Computed values

According to r2SCAN-D4//ωB97X-D3(BJ), the gas-phase dissociative ionization e⁻ + PtF → Pt⁺ + F + 2 e⁻ (remark: not checked against measurements; includes a large, rough spin-orbit shift) has a thermodynamic threshold (T = 0 K) of 12.79 eV.
At the ωB97M-V//ωB97X-D3(BJ) level, F⁻ formation from gaseous CH2FO by electron-induced ion-pair dissociation, leaving HCHO⁺ (parent molecule: fluoromethoxy radical) (remark: not checked against measurements) shows a thermodynamic threshold (T = 0 K) of 9.32 eV.
According to B2GP-PLYP-D3(BJ)//ωB97X-D3(BJ), the gas-phase dissociative ionization e⁻ + WCp(NO) → W(NO)⁺ + Cp + 2 e⁻ (remark: not checked against measurements; a ground state's spin is unsure; spin-contaminated) has a thermodynamic threshold (T = 0 K) of 12.59 eV.
At the ωB97M-V//ωB97X-D3(BJ) level, the gas-phase dissociative electron attachment e⁻ + YCl2(SH) → YCl2⁻ + SH (remark: not checked against measurements) shows a thermodynamic threshold (T = 0 K) of 2.47 eV.
According to r2SCAN-D4//ωB97X-D3(BJ), the gas-phase dissociative electron attachment e⁻ + SeHI → SeH⁻ + I (remark: not checked against measurements) has a thermodynamic threshold (T = 0 K) of -0.37 eV.
According to ωB97M-V//ωB97X-D3(BJ), the gas-phase dissociative electron attachment e⁻ + Ti(NMe2)3 → Ti(NMe2)2⁻ + NMe2 (remark: not checked against measurements) has a thermodynamic threshold (T = 0 K) of 3.17 eV.
At the B2GP-PLYP-D3(BJ)//ωB97X-D3(BJ) level, the gas-phase dissociative electron attachment e⁻ + ScMe2 → ScMe + CH3⁻ (remark: not checked against measurements) shows a thermodynamic threshold (T = 0 K) of 2.61 eV.
At the r2SCAN-D4//ωB97X-D3(BJ) level, ion-pair production in the gas phase (e + Co(SiH3)(CO)3 → Co(CO)3⁺ + SiH3⁻ + e) (remark: not checked against measurements; the double hybrid and the other functionals disagree) shows a thermodynamic threshold (T = 0 K) of 8.85 eV.
At the B2GP-PLYP-D3(BJ)//ωB97X-D3(BJ) level, the gas-phase ion-pair formation e⁻ + FeCpCl(CO)2 → FeCpCl(CO)⁻ + CO⁺ + e⁻ (remark: not checked against measurements; the double hybrid and the other functionals disagree; a ground state's spin is unsure; spin-contaminated) shows a thermodynamic threshold (T = 0 K) of 14.24 eV.
According to PBE0-D3(BJ)//ωB97X-D3(BJ), the dissociative attachment of a free electron to NbOCl3 (gas phase, products NbCl3⁻ and O) (remark: not checked against measurements) has a thermodynamic threshold (T = 0 K) of 5.18 eV.
At the r2SCAN-D4//ωB97X-D3(BJ) level, the gas-phase dissociative ionization e⁻ + ZrOF → ZrO + F⁺ + 2 e⁻ (remark: not checked against measurements; a ground state's spin is unsure) shows a thermodynamic threshold (T = 0 K) of 23.93 eV.
According to B2GP-PLYP-D3(BJ)//ωB97X-D3(BJ), the gas-phase dissociative electron attachment e⁻ + Fe(CO)4(CNMe) → Fe(CO)4⁻ + CNMe (CNMe: methyl isocyanide) (remark: not checked against measurements; the double hybrid and the other functionals disagree; spin-contaminated) has a thermodynamic threshold (T = 0 K) of 1.51 eV.
At the CCSD(T)//ωB97X-D3(BJ) level, the gas-phase dissociative ionization e⁻ + InMe3(CO) → InMe2(CO) + CH3⁺ + 2 e⁻ (remark: not checked against measurements) shows a thermodynamic threshold (T = 0 K) of 12.59 eV.
According to B2GP-PLYP-D3(BJ)//ωB97X-D3(BJ), F⁻ formation from gaseous SiH2F2 by electron-induced ion-pair dissociation, leaving SiH2F⁺ (remark: not checked against measurements) has a thermodynamic threshold (T = 0 K) of 11.44 eV.
According to ωB97M-V//ωB97X-D3(BJ), the dissociative attachment of a free electron to NbOBr2 (gas phase, products NbBr2⁻ and O) (remark: not checked against measurements; a ground state's spin is unsure) has a thermodynamic threshold (T = 0 K) of 5.58 eV.
At the PBE0-D3(BJ)//ωB97X-D3(BJ) level, the gas-phase dissociative electron attachment e⁻ + Co(CO)2 → Co(CO)⁻ + CO (remark: not checked against measurements; the double hybrid and the other functionals disagree) shows a thermodynamic threshold (T = 0 K) of 1.01 eV.